Computed values

Compound & Space group & System & lab value & Theory & Remark & Work function [eV] \\
\hline
hcp Ba & P63/mmc & (0001) surface, 7.1 Å film & Ba (Im-3m): work function 2.52 eV (approximate, photoelectric threshold) & DFT (LDA) & - & 2.6 \\
Cu1 Sn2(1 1 0) surface & Fm-3m & slab thickness = 11.3 Å & - & r2SCAN+SOC & - & 4.4 \\
Ca8 Mg2 Rh1(0 0 1) surface & C2/m & slab thickness = 6.7 Å & - & DFT-PBEsol & - & 3.1 \\
SrAuAg2 & R3m & (11-20) surface, 7.0 Å film & - & DFT (LDA) & doubtful & 3.8 \\
Au1 Ga1 Zr1(1 1 0) surface & F-43m & slab thickness = 13.2 Å & - & DFT-r2SCAN & - & 4.0 \\
Mo8 V1(1 0 0) surface & I4/mmm & slab thickness = 9.3 Å & - & r2SCAN+SOC & - & 4.0 \\
Au2AgZn & - & (110) film, about 10 Å thick & - & DFT-r2SCAN & doubtful & 4.5 \\
Al4 Ba1 Ga2(1 0 0) surface & Cmmm & slab thickness = 9.0 Å & - & MGGAC & - & 3.7 \\
Au1 Ga1 Mg6 & - & slab model of the (100) surface, approximately 7 Å in thickness, {110}-oriented in the parent tetragonal frame, lithium in place of the outermost magnesium & - & DFT-HSE06 & - & 3.3 \\
Ca1 Ge1 Rh1 Si2(1 0 0) surface & I4mm & slab thickness = 4.2 Å & - & DFT-r2SCAN & - & 4.3 \\
In1 La1 Ni1(10-10) surface & P-62m & slab thickness = 6.4 Å & - & GAM & - & 2.6 \\
Nb4 Ru1 Ta5(1 1 0) surface & P4/mmm & slab thickness = 9.1 Å & - & r2SCAN+SOC & - & 4.6 \\
indium(I) selenide (In2Se) & P6_3/mmc & (0001) surface, slab thickness = 22.5 Å & - & DFT-HSE06 & doubtful: this k-mesh is coarse for a metal & 3.4 \\
Mo1 N2 Nb1(11-20) surface & P6_3/mmc & slab thickness = 4.3 Å & - & DFT (LDA) & - & 3.9 \\
NiSn6Bi & C2/m & (110) surface, 10.3 Å film & - & r2SCAN+rVV10 & - & 4.3 \\
La4N2O & - & (11-20) film, about 9 Å thick (on the ordered crystal's own axes) & - & HSEsol & doubtful: this k-mesh is coarse for a metal & 2.5 \\
Ag1 Mg1 Sr1(1 0 0) surface & P4/nmm & slab thickness = 11.3 Å & - & r2SCAN+SOC & - & 3.1 \\
La1 Rh1 Sn2(1 0 0) surface & Cmcm & slab thickness = 11.3 Å & - & DFT-r2SCAN & - & 3.8 \\
Ag1 Ba2 O4(0 0 1) surface & I4/mmm & slab thickness = 19.3 Å & - & r2SCAN-L & - & 3.5 \\
Au6 In2 Pd1(0 1 0) surface & C2/m & slab thickness = 4.1 Å & - & HSEsol & doubtful: the cells may differ in a second way, such as a distortion that only some of them made, so their differences needn't come from the stated change & 4.5 \\
Al2 Fe1 Mn1(1 1 0) surface & Cmcm & slab thickness = 4.1 Å & - & DFT-PBEsol & - & 4.6 \\
Bi1 Ca1 Pd1 & - & slab model of the (100) surface, ca. 11 Å thick, in the ordered crystal's own setting, outermost Bi sites occupied by Sb & - & DFT-PBEsol & - & 4.0 \\
ordered CoGa0.5Al0.5 & - & slab model of the (110) surface, thickness: approx. 8 Å & - & SG4 & - & 4.8 \\
HfZrTi2S8 & - & Sc substituting for Ti in a sheet, 1 in 6 & - & DFT-HSE06 & doubtful & 7.1 \\